Computed values

4H-carborundum, Sc(Si)–O(C) pair, on the hexagonal site of C and the quasi-cubic site of Si, net spin 1 μB at charge 0 and 0 μB at charge -1 by DD-r²SCAN → E(0/−1) - E_VBM 2.81 eV, E_CBM - E(0/−1) 0.69 eV